Formula & Symmetry & System & Theory & Remark & Result & expt. \\
\hline
MgScCuZn & F-43m, cubic & Mg_Cu^× center, supercell size: 32 atoms & DFT (PBEsol) & - & density of states within about 0.4 eV of the Fermi energy 0.478 states/eV per atom & - \\
ZnTa2O6 (zinc tantalate) & Imm2, orthorhombic & N_O center (site 2 of 3), sublattice concentration 1/24 & DSH & doubtful & calculated maximum gap around the Fermi energy 2.679 eV & undoped ZnTa2O6 (Pbcn): band gap 4.36 eV \\
Ca3Zn4 & Immm, orthorhombic & - & DFT (PBEsol) & - & bulk modulus K 37 GPa & - \\
NbB2 (niobium diboride) & P-3m1, trigonal & Nb-site vanadium, sublattice concentration 1/18 & r²SCAN+SOC & - & density of states within about 0.4 eV of the Fermi energy 0.342 states/eV per atom & - \\
MgCd2S2Te & P3m1, trigonal & (11-20)-oriented surface, film thickness 4.2 Å & HSE06 hybrid DFT & - & calculated direct gap E_g,dir 3.367 eV & - \\
V3SiC & Cmcm, orthorhombic & - & HSE06 hybrid DFT & - & calculated band gap 0.00 eV & - \\
TaNbVWTe8 & Cm & - & r2SCAN meta-GGA & - & calculated band gap 0.00 eV & - \\
Ni2GaSi & P4/mmm, tetragonal & (1 1 0)-oriented surface, film thickness 3.9 Å & MACE-MPA-0 (machine-learned potential) & - & surface energy 1.07 J/m^2 & - \\
Sn3S5Se & P31m & sheet, 2 layers & HSE06+D3 & - & average distance from each atom to its closest neighbor 2.569 Å; height difference Δz between the highest and lowest atoms 9.237 Å; mean layer spacing 6.187 Å & - \\
RhCo2Ni & P4mm, tetragonal & V_Rh^× center, supercell size: 32 atoms & r2SCAN meta-GGA & - & average outward displacement of the defect's nearest neighbors -0.042 Å; maximum host-atom displacement Δr_max 0.122 Å & - \\
LaScPd2Ga2 & P-3m1, trigonal & (10-10)-oriented surface, film thickness 11.5 Å & vdW-DF & doubtful: it includes the strain energy of another functional's geometry & surface energy 1.31 J/m^2 & - \\
YScN2 & I4_1/amd, tetragonal & - & HISS & - & calculated direct gap E_g,dir 1.545 eV & - \\
CaLaNiCu & Amm2, orthorhombic & (0 1 0)-oriented surface, film thickness 7.9 Å & HSEsol & - & E_vac − E_F 3.07 eV & - \\
RuCo2Cu4Au2 & Immm, orthorhombic & - & r2SCAN meta-GGA & doubtful: the cell and its end members may not have kept one structure & formation energy referenced to the I4/mmm phases of RuCu4Au4 and RuCo4Cu4 47.76 meV per atom & - \\
M-type gadolinium tantalate & C2/c, monoclinic & Hf_Gd center, sublattice concentration 1/4 & PBEsol+SOC & - & total magnetization of the cell 19.92 Bohr magnetons; highest spin magnetic moment among all atomic sites 6.670 Bohr magnetons; max. abs. orbital moment on a single atom 0.149 Bohr magnetons & - \\
Ba8Ir4Al3Ga & R3m, rhombohedral & - & HSE12s & - & calculated band gap 0.00 eV & - \\